formula, space group, case, functional, result
LaMg2Si2, #164, -, hybrid DFT (HSE06), calculated band gap 0.0 eV
CoCu3Al6, #156, -1% uniaxial strain along [1-100], DFT (PBEsol), mean atomic volume 14 Å^3/atom